We ran DFT-r2SCAN on Cd8S2Se5Te [Cm] and found that its cell parameter a is 29.22 Å, its b lattice parameter is 4.331 Å and its lattice parameter c is 7.508 Å.

We ran DFT-PBEsol on tetragonal Ga5CoDy [P4/mmm, no. 123] and found that its cell parameter a is 4.144 Å and its lattice parameter c is 6.698 Å. When it is measured, a = 4.216, c = 6.802 Å (HoCoGa5 type).

When orthorhombic ReMoS3Se [Pmm2, no. 25] is calculated with r2SCAN+D3(BJ), the cell parameter a is 3.175 Å, the b lattice parameter is 12.45 Å and the lattice parameter c is 5.550 Å.

When monoclinic IrTi4Zr [C2/m, no. 12] is calculated with DFT-r2SCAN, the cell parameter a is 9.810 Å, the b lattice parameter is 4.523 Å, the lattice parameter c is 5.583 Å, the mass density is 7.612 g/cm^3, the ⟨d_NN⟩ is 2.660 Å and the β angle of the conventional unit cell is 123.2 degrees.

When an I-on-Te substitution (site 2 of 2) in rhombohedral Bi3La8Te4Se [R-3m, no. 166] (1-in-8 replacement) is calculated with DFT-r2SCAN, the cell parameter a is 9.219 Å, the lattice parameter c is 22.55 Å, the mean distance between the dopant and its 6 nearest neighbours is 3.325 Å and the atomic volume change ΔΩ/Ω_0 is 0.118 %.

When a Te-on-S substitution in trigonal SrBaS2O8 [P-3m1, no. 164] (1-in-6 replacement) is calculated with DFT-HSE06, the cell parameter a is 5.530 Å, the lattice parameter c is 8.031 Å, the mean distance between the dopant and its 4 nearest neighbours is 1.802 Å and the atomic volume change ΔΩ/Ω_0 is 3.652 %.

When orthorhombic Pt6Mg5Ca [Cmmm, no. 65] is calculated with DFT-r2SCAN, the cell parameter a is 4.282 Å, the b lattice parameter is 12.85 Å, the lattice parameter c is 7.093 Å, the mass density is 11.33 g/cm^3, the ⟨d_NN⟩ is 2.723 Å and the min. internuclear distance is 2.702 Å.

When tetragonal PdTi2Si2 [P4/mbm, no. 127] is calculated with DFT-r2SCAN, the cell parameter a is 6.239 Å, the lattice parameter c is 3.780 Å, the mass density is 5.831 g/cm^3, the ⟨d_NN⟩ is 2.450 Å and the min. internuclear distance is 2.322 Å.

We ran DFT-r2SCAN on hexagonal Cu2Ca2AsSb [P-6m2, no. 187] and found that its cell parameter a is 4.305 Å and its lattice parameter c is 8.093 Å.

When a Na-on-Ti substitution in D019 InTi3 (1-in-18 replacement) is calculated with DFT-r2SCAN, the cell parameter a is 5.928 Å, the lattice parameter c is 4.795 Å, the mean distance between the dopant and its 12 nearest neighbours is 3.003 Å and the atomic volume change ΔΩ/Ω_0 is 1.488 %.

When trigonal Sc9Mg3O2 [P-3m1, no. 164] is calculated with DFT-r2SCAN, the cell parameter a is 6.397 Å and the lattice parameter c is 7.842 Å.

When P substituting for N in Zn3WN4 [I-42m] (1 in 16) is calculated with DFT-r2SCAN, the cell parameter a is 4.669 Å, the lattice parameter c is 9.210 Å, the mean distance between the dopant and its 4 nearest neighbours is 2.263 Å and the atomic volume change ΔΩ/Ω_0 is 3.431 %.

When tetragonal PtRh2Ru [P4mm, no. 99] is calculated with DFT-r2SCAN, the cell parameter a is 2.701 Å, the lattice parameter c is 7.724 Å, the mass density is 14.79 g/cm^3, the ⟨d_NN⟩ is 2.675 Å and the min. internuclear distance is 2.650 Å.

We ran DFT-HSE06 on a Cu-on-In substitution in wolframite NbInO4 (dopant: Cu, 25%) and found that its cell parameter a is 4.771 Å, its b lattice parameter is 5.731 Å, its lattice parameter c is 5.103 Å, its mean distance between the dopant and its 6 nearest neighbours is 2.035 Å and its atomic volume change ΔΩ/Ω_0 is -3.204 %.

When monoclinic Cd2MgSTe2 [Cm, no. 8] is calculated with DFT-HSE06, the cell parameter a is 14.73 Å, the b lattice parameter is 4.455 Å, the lattice parameter c is 6.261 Å, the mass density is 4.782 g/cm^3, the ⟨d_NN⟩ is 2.607 Å and the β angle of the conventional unit cell is 114.9 degrees.

We ran DFT-PBEsol on an In-on-Mg substitution in cubic UMgBa2O6 [Fm-3m, no. 225] (1-in-4 replacement) and found that its cell parameter a is 8.398 Å, its mean distance between the dopant and its 6 nearest neighbours is 2.117 Å and its atomic volume change ΔΩ/Ω_0 is 2.132 %.